Formula  Symmetry  Case  Method  Remark  E_form [eV per atom]
Mn2RuSn  F-43m  -  HSE06  doubtful: it includes the strain energy of another functional's geometry  -0.02
trigonal GaSF  P3m1  -  rVV10  -  -1.54
tetragonal Mg₂ScCd  I4/mmm  -  LDA  doubtful: it includes the strain energy of another functional's geometry  -0.16
Bi6TeO12  R-3  -  PBEsol  -  -1.25
monoclinic La₄PdPSeS  P2/m  -  PET-OMAD-S (machine-learned potential)  -  -1.58
hexagonal Pd₆Ge₂Sb  P6̄2m  -  PBEsol  -  -0.51
Sn4GeS4Se6  Cm  sheet, 1 layer  r2SCAN+D3(BJ)  -  -0.36
trigonal TaSeTe  P3m1  -  TM  doubtful: it includes the strain energy of another functional's geometry  -0.59
orthorhombic Hf₂TiN  Immm  -  PET-MAD-S 1.6 (machine-learned potential)  -  -1.00
orthorhombic PtZn₃  Pmmn  -  optB88-vdW  doubtful: it includes the strain energy of another functional's geometry  -0.38
ZrTiTe3  P21/m  -  r2SCAN-L  doubtful: it includes the strain energy of another functional's geometry  -0.91
tetragonal YScZnIn  P4₂/mmc  -  HSE06  -  -0.45
Sr2Zn3InGe4  P-4m2  -  r²SCAN  -  -0.39
CoAl2TeO8  Cmmm  -  HSE06  doubtful: it includes the strain energy of another functional's geometry  -1.85
orthorhombic Ba₂Sr₃Pd  Immm  -  PET-OMAD-S (machine-learned potential)  -  -0.21
Fe3Co2Ni2  R3m  -  PET-OMat-S (machine-learned potential)  -  0.04